First-principles data

Zn5Ag3Ca2 (P-4m2); r2SCAN; interband ε_2 at 3 eV: 3.6; interband ε_2 at 5 eV: 4.6